Compound	Case	Functional	Remark	Mo 3d5/2 core-level binding energy relative to E_F (calibrated against one experimental peak) [eV]	Mo 3d5/2 binding energy shift relative to the substrate peak [eV]	Initial-state contribution to the Mo 3d5/2 core-level shift relative to the substrate peak [eV]	Mo 3d5/2 XPS shift due to final-state effects, measured from the substrate's own peak [eV]
(110) surface of molybdenum with a 2×1 superstructure of oxygen in threefold hollows at half-monolayer coverage	surface Mo atom (bonded to O and 10 Mo, and to C of the adsorbate; 1.0 Å below the adsorbate-free surface's top heavy atom) beside intact adsorbed MgCp2, coverage = 0.89/nm2	r²SCAN ΔSCF on r²SCAN+rVV10 geometries	its lab check passed, but had no case like this; partly dissociated, with a bond stretched by over 18%	228.14	0.25	0.39	-0.14